Calculations on a gallium-for-zinc substitution (GaZn) in HfIr₂Zn in Fm-3m (on 1 of 8 sublattice sites) with SOGGA (remark: doubtful) yield a density of states within about 0.4 eV of the Fermi level of 0.399 states/eV per atom.
Calculations on a sheet of GaSBr in Pmn21 (1 layer) with r2SCAN+D3(BJ) yield a calculated band gap of 3.0 eV.
With GGA-PBEsol, we obtain for the (11-20) surface of Ca4MgTe5 in R-3m (6.6 Å film) a surface energy of 0.7 J/m².
Calculations on a chromium-for-iron substitution (CrFe) (next to 4 Fe, 2 Pd and 6 Pt) in Fe₅Pt₄Pd in P2/m (on 1 of 20 sublattice sites) with HSE (remark: doubtful: the cell isn't fully relaxed) yield a substitution energy of 0.7 eV.